DFT results

Task: estimate the r2SCAN+rVV10 result for orthorhombic HfZrSi₂O₈ [Pmmm, #47].
Answer: formation energy -3.03 eV per atom